DFT results

## Mo2N3W (P-6m2), (11-20) surface, 4.3 Å slab
PBEsol results
mean distance to the nearest neighbour: 2.067 Å
distance between the film's outermost nuclei: 2.686 Å
shortest distance between two atoms: 2.030 Å

## Fe, (001) thin film, around 13 angstroms thick, outermost iron swapped out for molybdenum
PBEsol results
mean distance to the nearest neighbour: 2.443 Å
height between the outermost atoms: 11.53 Å
distance from a replaced site to the nearest atom of the rest of the film: 2.504 Å

## PtNiSi2 (Pmc21), (010) surface, 5.8 Å film
PBEsol results
mean distance to the nearest neighbour: 2.301 Å
distance between the film's outermost nuclei: 4.507 Å
shortest distance between two atoms: 2.277 Å

## Ag7Ca2 (Cmcm), (001) surface, 7.1 Å slab
PBE results
mean distance to the nearest neighbour: 2.938 Å
distance between the film's outermost nuclei: 4.917 Å
shortest distance between two atoms: 2.766 Å

## AuPd, (110) thin film, film thickness ~10 Å, {100}-oriented with respect to the parent cubic axes, Ag in place of the outermost Au
PBEsol results
mean distance to the nearest neighbour: 2.769 Å
height between the outermost atoms: 7.998 Å
distance from a replaced site to the nearest atom of the rest of the film: 2.811 Å

## SrLaPd4As4 (C2/m), (010) surface, 6.5 Å film
PBEsol results
mean distance to the nearest neighbour: 2.602 Å
distance between the film's outermost nuclei: 4.688 Å
shortest distance between two atoms: 2.428 Å

## N2Zr3 (R-3c), (0001) surface, 7.9 Å slab
PBE results
mean distance to the nearest neighbour: 2.156 Å
distance between the film's outermost nuclei: 6.916 Å
shortest distance between two atoms: 2.057 Å

## Ni3Pt (P4/mmm), (110) surface, 3.7 Å slab
PBEsol results
mean distance to the nearest neighbour: 2.370 Å
distance between the film's outermost nuclei: 1.924 Å
shortest distance between two atoms: 2.319 Å